First-principles data

| compound | symmetry | functional | result | lab value |
|---|---|---|---|---|
| C4H6O3 | No. 14 | r2SCAN+SOC | spin-splitting energy ΔE (VB) 0.00 meV; spin-splitting coefficient αVB 0.00 eV Å; conduction-band spin splitting 0.00 meV; conduction-band spin-splitting coefficient α 0.00 eV Å | - |
| La4Bi2S9 | No. 62 | r2SCAN+rVV10 | average Bader charge of La 1.92 e; average Bader charge of Bi 1.39 e; average Bader charge of S -1.16 e | - |
| NdGa2Al2 | I4/mmm | r2SCAN | modulus of elasticity in shear 31.2 GPa; E-modulus 83.1 GPa; Poisson's ratio 0.33; volumetric mass density 5.72 g cm⁻³; bulk modulus 81.9 GPa; AU 0.58 | - |
| silicon (Si) | No. 17 | r2SCAN | bulk modulus K 90 GPa | Si (Fd-3m): bulk modulus 98 GPa (isothermal) |
| Cs3MnO3 | P-1 | r2SCAN+U | B/G 2.42; speed of longitudinal sound waves 3.04 km/s; transverse elastic wave velocity vt 1.57 km/s; mean acoustic wave velocity 1.76 km/s; Debye temperature θD 182 K; minimum lattice thermal conductivity κ_min 0.42 W/m-K | - |
| Y3TaO7 | No. 63 | r2SCAN | stiffness matrix element C44 106 GPa; stiffness matrix element C55 103 GPa; stiffness matrix element C66 87.9 GPa | - |
| Na4Cu3FeO8 | No. 166 | r2SCAN+U | density-of-states mass of conduction electrons 6.3 mₑ; effective conduction band density of states (300 K) 4e+20 cm⁻³; CB1–CB2 separation within the CBM spin channel 0.00 eV; valence-band hole effective mass 3.4 mₑ; m*_DOS,h 6.8 mₑ; effective density of states at the valence band edge at 300 K 4.4e+20 cm⁻³ | - |
| C9H11NO3S | P21/m | r2SCAN+rVV10 | C 2p PDOS per atom integrated over occupied states 2.7; band center ε_2p − E_VBM of occupied C states -5.17 eV; H 1s PDOS per atom integrated over occupied states 0.7; band center ε_1s − E_VBM of occupied H states -5.54 eV; O 2p PDOS per atom integrated over occupied states 4.3; band center ε_2p − E_VBM of occupied O states -4.70 eV | - |